Within HSE06 on r2SCAN geometries, an O atom (bonded to 1 In, 1 Ga and 1 Zn; to 1 In and 2 Ga without the defect; 2.16 Å from the defect) at an O vacancy (charge +2; the missing O was bonded to 1 Ga and 3 Zn; nearest metals Zn at 1.8 Å, Ga at 2.0 Å, Zn at 2.8 Å, Zn at 2.8 Å and In at 3.5 Å) in InGaZnO4 in a low-density amorphous state at 5.24 g/cm³ (remark: such values missed their lab check; a learned potential made the glass; includes a lasting rearrangement of the glass) is found to have a ¹⁷O quadrupole coupling C_Q (eQV_zz/h) of 5.41 MHz.